Computed values

With r2SCAN+rVV10, we obtain for Ag(111)/Mg4Ta2O9(0001) a minimum distance across the interface d_min of 2.78 Å and an interfacial dipole shift of 1.23 eV.

Calculations on rock-salt BaO with r²SCAN yield an electronic dielectric permittivity εel (r2SCAN meta-GGA) of 3.88. In experiments on BaO (Fm-3m), the electronic permittivity is 4 (square of refractive index).

Calculations on the InAs/In0.8125Al0.125Ga0.0625As heterojunction, (001) orientation, at the in-plane lattice constant of InAs with HSE06 + SOC yield a conduction band offset Ec(In0.8125Al0.125Ga0.0625As) − Ec(InAs) of 0.158 eV, a valence band offset Ev(InAs) − Ev(In0.8125Al0.125Ga0.0625As) of 0.0142 eV, a calculated Eg(InAs) of 0.300 eV and a calculated Eg(In0.8125Al0.125Ga0.0625As) of 0.472 eV.

With r2SCAN+rVV10 with HSE06 band edges, we obtain for the CaMg2Bi2(10-11)/InGaSb2(001) [zincblende (100)] interface a valence band offset Ev(CaMg2Bi2) − Ev(InGaSb2) of 0.252 eV and a conduction band offset Ec(CaMg2Bi2) − Ec(InGaSb2) of 0.710 eV.

Calculations on YAg(110) on top of YTaO4(001) with r2SCAN+rVV10 with HSE06 band edges (remark: this method failed a lab check: a barrier's change between two metals on one substrate) yield an Ec − EF at the interface of 0.592 eV and an EF − Ev at the interface of 5.04 eV.

With r2SCAN+rVV10, we obtain for LiRhO2(10-14)/SnO2(101) a work of separation of 1.74 J/m^2, a minimum distance across the interface d_min of 1.86 Å and an interfacial dipole shift of -1.68 eV.

Calculations on the NaHoS2(10-14)/WSe2(0001) interface with r2SCAN+rVV10 with HSE06 band edges (remark: 4f levels left out) yield a valence band offset Ev(NaHoS2) − Ev(WSe2) of -0.635 eV and a conduction band offset Ec(NaHoS2) − Ec(WSe2) of 1.06 eV.

Calculations on the PbSnO3/Sr0.5Ca0.5SnO3 heterojunction, (001) orientation, at the in-plane lattice constant of Sr0.5Ca0.5Zr0.25Sn0.75O3 with a dielectric-dependent hybrid + SOC (remark: this method failed a lab check: barrier for electrons) yield a conduction band offset Ec(Sr0.5Ca0.5SnO3) − Ec(PbSnO3) of 0.212 eV.

Calculations on chalcopyrite ZnSiAs2 with r²SCAN yield an incompressibility of 77 GPa.

Calculations on Ta3Sc in contact with a-SiO2 with r2SCAN with HSE06 band edges (remark: a learned potential made the glass; doubtful) yield an EF − Ev at the interface of 5.61 eV.

Calculations on single-layer SnS2 supported on Td-WTe2 with r2SCAN+rVV10 with HSE06 band edges (remark: this method failed a lab check: a barrier's change between two contacts, against spectra) yield an Ec − EF at the interface of 0.260 eV and an EF − Ev at the interface of 2.20 eV.

With r2SCAN+rVV10 with HSE06 band edges, we obtain for BaPd(010) on top of CdTe(110) (remark: this method failed a lab check: a barrier's change between two metals on one substrate) an Ec − EF at the interface of 0.231 eV and an EF − Ev at the interface of 1.06 eV.

With r2SCAN+rVV10, we obtain for InBi(001)/Cu(110), lattice match 2 a work of separation of 1.53 J/m^2, a minimum distance across the interface d_min of 2.64 Å and a Φ(InBi) − Φ(Cu) of -0.0354 eV.

Calculations on hexagonal MoS2(0001)/GeS(100) with r2SCAN+rVV10 yield a work of separation of 0.388 J/m^2, a minimum distance across the interface d_min of 3.33 Å and an interfacial dipole shift of 0.123 eV.

Calculations on the cubic ZrO2(110)/InBO3(10-11) interface with r2SCAN+rVV10 with HSE06 band edges yield a valence band offset Ev(ZrO2) − Ev(InBO3) of 1.23 eV and a conduction band offset Ec(ZrO2) − Ec(InBO3) of 1.47 eV.

Calculations on hexagonal NbN(10-10)/AgCoO2(10-10) with r2SCAN+rVV10 (remark: this method failed a lab check: work of separation) yield a work of separation of 1.66 J/m^2.

With r2SCAN+rVV10, we obtain for NdBO3(011)/TiO2(100) (P4_2/mnm) a work of separation of 0.590 J/m^2, a minimum distance across the interface d_min of 2.71 Å and an interfacial dipole shift of -0.539 eV.

With HSE06 + SOC, we obtain for Ge0.875Sn0.125/Si0.03125Ge0.875Sn0.09375 on Ge0.9Sn0.1(001) a conduction band offset Ec(Si0.03125Ge0.875Sn0.09375) − Ec(Ge0.875Sn0.125) of 0.0813 eV, a valence band offset Ev(Ge0.875Sn0.125) − Ev(Si0.03125Ge0.875Sn0.09375) of 0.0693 eV, a calculated Eg(Ge0.875Sn0.125) of 0.280 eV and a calculated Eg(Si0.03125Ge0.875Sn0.09375) of 0.431 eV.

Calculations on I-42d ZnSnP2(110) on P4mm BaTiO3(110) with r2SCAN+rVV10 yield a work of separation of 1.16 J/m^2, a minimum distance across the interface d_min of 2.07 Å and an interfacial dipole shift of 1.81 eV.

With a dielectric-dependent hybrid + SOC, we obtain for the KNbO3/BaTiO3 heterojunction, (001) orientation, at the in-plane lattice constant of KNbO3 a valence band offset Ev(KNbO3) − Ev(BaTiO3) of -0.143 eV, a calculated Eg(KNbO3) of 2.89 eV and a calculated Eg(BaTiO3) of 3.18 eV.

With r2SCAN+rVV10, we obtain for P3121 Te(10-10) on Ia-3 Y2O3(110) a work of separation of 0.507 J/m^2, a minimum distance across the interface d_min of 2.11 Å and an interfacial dipole shift of 1.19 eV.

Calculations on the CdS/ZnSTe (Te content 75%) heterojunction, (001) orientation, at the in-plane lattice constant of InP with HSE06 + SOC yield a conduction band offset Ec(ZnS0.25Te0.75) − Ec(CdS) of 0.992 eV, a valence band offset Ev(CdS) − Ev(ZnS0.25Te0.75) of -1.26 eV, a calculated Eg(CdS) of 2.09 eV and a calculated Eg(ZnS0.25Te0.75) of 1.82 eV.

With r2SCAN+rVV10, we obtain for Fm-3m Co(110) on Fm-3m Rb2SnCl6(110), fit 3 (remark: this method failed a lab check: work of separation) a work of separation of 1.23 J/m^2.

Calculations on WB2(0001) on top of TlInSe2(100) with r2SCAN+rVV10 with HSE06 band edges (remark: this method failed a lab check: a barrier's change between two metals on one substrate) yield an Ec − EF at the interface of 0.130 eV and an EF − Ev at the interface of 0.819 eV.

With r²SCAN, we obtain for an amorphous SiO2/HfO2 stack with an oxide layer whose cations are 50% magnesium and 50% scandium (remark: a learned potential made the glass) a Vth shift of -0.277 V, an added thickness of 1.81 Å and an E_form per cation w.r.t. crystalline oxide of 0.135 eV.

With r2SCAN+rVV10, we obtain for single-layer MoS2 supported on Co(0001) a work of adhesion W_adh for rigid separation of 1.29 J/m^2, an interfacial spacing of 2.18 Å, a work function Φ of the contact of 5.18 eV and a vacuum level (VL) shift due to the added sheet of -0.301 eV.

Calculations on InSe(0001) (P-6m2)/HfS2(0001) with r2SCAN+rVV10 yield a work of separation of 0.218 J/m^2, a minimum distance across the interface d_min of 3.49 Å and an interfacial dipole shift of -0.0126 eV.

Calculations on LaZn(100)/ZrSiS(001) with r2SCAN+rVV10 yield a work of separation of 1.74 J/m^2, a minimum distance across the interface d_min of 2.81 Å and a Φ(LaZn) − Φ(ZrSiS) of -1.89 eV.

Calculations on the LaInO3(100)/cubic La2O3(110) interface with r2SCAN+rVV10 with HSE06 band edges yield a valence band offset Ev(LaInO3) − Ev(La2O3) of -0.492 eV and a conduction band offset Ec(LaInO3) − Ec(La2O3) of -1.05 eV.

With r²SCAN, we obtain for Cu1 Rh2 Y3 in P-3m1 a work of adhesion on sapphire(0001) (r2SCAN) of 2.96 J/m^2 and a W_adh/(2γ_film) on a sapphire(0001) substrate calculated with r²SCAN of 1.21.

Calculations on Li(110)/ZrC(001) (rock salt structure) with r2SCAN+rVV10 yield a work of separation of 1.60 J/m^2, a min(W_sep, 2γ_metal) of 1.10 J/m^2, an angle of contact of 0 degrees and an interfacial separation of 1.94 Å.

Calculations on HfSiS(001)/Ge(100) with r2SCAN+rVV10 (remark: this method failed a lab check: work of separation) yield a work of separation of 0.714 J/m^2.